H-transfer step from adsorbed CH3C(CH)O to the Cu(111) surface, CH3C(CH)O* → CH3C(C)O* + H*; rev-vdW-DF2 (remark: not checked against measurements); energy of reaction with all species adsorbed separately: 0.83 eV
Si2N2O (space group Cmc21), Sn on Si's site, charge -1, spin 1/2, about C1 symmetry, nucleus: Si with 1 O at 1.62 Å and 3 N at 1.72 to 1.75 Å, 3.02 Å from the atom with the most spin; PBEsol on HSE06 geometries (remark: this charge is never the stable one; the isotropic part lacks core polarization); isotropic ²⁹Si hyperfine parameter A_iso: 10.1 MHz; anisotropic HF interaction constant b for ²⁹Si (defined by A∥ = a + 2b): -0.84 MHz
gas-phase dissociation AlCl(OMe)⁺ → Al(OMe) + Cl⁺; ωB97M-V//ωB97X-D3(BJ) (remark: not checked against measurements); dissociation energy at 0 K: 8.58 eV
CH3CH2CH2CH3–TiSi2(131) adsorption system (Strukturbericht C54 substrate, Si/Ti termination, Miller indices in the a < b < c setting); detailed balance with unit sticking on optB88-vdW//rev-vdW-DF2 (remark: the same calculation in rev-vdW-DF2 missed its lab check on binding energies); log10 of the rate constant for desorption in s⁻¹ at 200 °C: 8.6; log10 of the rate constant for desorption in s⁻¹ at 300 °C: 9.9; log10 of the rate constant for desorption in s⁻¹ at 400 °C: 10.9
bare amorphous HfO2, etch step *HfBr3 + HBr(g) → *HfBr3-Br + H (on 1 O) (HBr splitting its H-Br bond; once the site has reacted with 3 HBr), 1.19 nm² cell; rev-vdW-DF2//r²SCAN+rVV10 (remark: not checked against measurements; a surface atom is also pulled from its site; one patch of a glass that a learned potential made; other bonds change too; the product isn't quite the equation's); energy of the product relative to the separated reactants: -1.39 eV
Ir substituted at the Pd position in non-crystalline Pd78Cu6Si16, site-averaged; r2SCAN meta-GGA (remark: this method missed its lab check; a learned potential made the glass; sites were chosen for an easy hop of the host's atom); relative activation energy for vacancy hopping vs Pd (barrier difference less binding): 0.28 eV
alpha-Ti (space group P63/mmc), Sn on Ti's site next to a vacancy of Ti, in the lowest form on its migration path; DFT (PBEsol) (remark: a rival form or path lies close; this method missed its lab check); lowest eigenvalue of the elastic dipole tensor (positive for lattice expansion): -3.7 eV; median of the three elastic dipole tensor eigenvalues (positive when the crystal tends to expand): -1.6 eV; elastic dipole tensor, max. principal value (> 0 for expansion): -1.1 eV
added Li atom in a-ZnSnO3, +1 charge state, average over supercells; PBEsol on r²SCAN geometries (remark: not checked against measurements; a learned potential made the glass); barrier for 10 Å migration out of its deepest site: 1.43 eV
transition state of the gas-phase oxidative addition Rh(Me-amd)(CO)2 + H2 → RhH2(Me-amd)(CO)2, singlet path; Me-amd: N,N'-dimethylacetamidinate; ωB97X-D3(BJ); absolute value of the imaginary frequency: 389 cm-1; overall charge on the first reactant's atoms by Hirshfeld (stockholder) partitioning: 0.04 e
pre-reactive complex for the protonolysis reaction MoCl5 + HCOOH → Mo(HCOO)Cl4 + HCl in the gas phase, in the doublet electronic state; r²SCAN-D4//ωB97X-D3(BJ) (remark: not checked against measurements); ΔH_298 with respect to the isolated reactants: -74.7 kJ/mol
the gas-phase dissociative ionization e⁻ + AlHI → AlI + H⁺ + 2 e⁻; B2GP-PLYP-D3(BJ)//ωB97X-D3(BJ) (remark: not checked against measurements); 0 K thermochemical threshold energy: 15.09 eV
non-crystalline In–Ga–Zn oxide with [In]:[Ga]:[Zn] = 4:1:1, In atom (bonded to 5 O; 3.08 Å from the defect) at an O vacancy holding two H (charge 0; as two H on metals; the missing O was bonded to 3 In and 1 Ga; nearest metals In at 2.2 Å, In at 2.2 Å, In at 2.2 Å, Ga at 2.3 Å and In at 3.1 Å); LAK on r²SCAN geometries (remark: such values missed their lab check, which had only other elements; a learned potential made the glass); indium-115 quadrupolar coupling C_Q: -113 MHz